First-principles data

BaEr2MnO5 (space group Immm) by GGA-PBEsol -> ΔE_f -2.83 eV/atom
KLaZrTiO6 (space group F-43m) by HSE06 hybrid DFT -> calculated smallest direct gap 3.804 eV